Simulation summary

BaGa6 (P4/mmm)
functional: optPBE-vdW
DOS near E_F (about ±0.2 eV): 0.421 states/eV per atom